First-principles data

A Si atom (bonded to 2 H and 2 Cl, and to 2 O of the surface) of intact adsorbed SiH2Cl2 on hydroxylated monoclinic ZrO2(-111) surface (4.5 bridging OH/nm²) (adsorbate coverage of 0.75 per nm²) was studied in PBEsol ΔSCF on r²SCAN+rVV10 geometries (remark: not checked against measurements; at best metastable, as a reacted form is lower; a bond of the surface opens), where its Si 2p3/2 core-level shift relative to Si bonded to 2 H and 2 Cl in gas-phase SiH2Cl2 equals -2.63 eV.
A Si atom (in C4H12NSi; bonded to N and 2 C, and to O of the surface) of reacted SiMe3(NMe2) (split into C4H12NSi (on Al and O) and CH3 (on Al)) on pristine surface of amorphous Al2O3 (adsorbate coverage of 0.90 per nm²) was studied in HSE06 ΔSCF on r²SCAN+rVV10 geometries (remark: not checked against measurements; one small patch, and a learned potential made the glass; other products may be lower), where its Si 2p3/2 binding energy shift with respect to Si bound to one N and 3 C in gaseous (dimethylamino)trimethylsilane equals 1.55 eV.
A Si atom (in H3OSi; bonded to 2 H and O, and to 2 O of the surface) of the adsorbed product of the step O-SiH2(NHtBu)* + H2O → O-SiH2(OH)* + tBuNH2 (earlier: SiH2(NHtBu)2 binds at O-H and loses NHtBu as tBuNH2) on OH-terminated m-HfO2(-111) (terminal OH: 2.3 nm⁻², bridging OH: 2.3 nm⁻²) (adsorbate coverage of 0.76 per nm²) was studied in HSE06 ΔSCF on r²SCAN+rVV10 geometries (remark: not checked against measurements; the product may have lower forms), where its core-level Si 2p3/2 binding-energy shift (relative to Si bonded to 2 H and 2 N in gaseous SiH2(NHtBu)2) equals 0.48 eV.